Computed values

PBE0 gives ordered GeS1.5Se0.5 [P3m1] (remark: doubtful: the step to a band edge, which was taken from another method's bands, may not hold here) a calculated E_gap of 0.9 eV.

HSE06@PBE predicts that a two-dimensional structure of HfS2 has a calculated E_gap of 2.1 eV.

optB88-vdW predicts that ScY2GaN4 [R-3m] has a calculated E_gap of 0.6 eV.

GGA-PBE gives Hf2SiGeO8 [Cmmm] (periodic 1/1 multilayer) a calculated E_gap of 1.5 eV.